First-principles data

Q: What does r²SCAN+rVV10 give for HfNiSi$_2$ (P4/nmm, #129)?
A: The average volume per atom is 15 Å³/atom.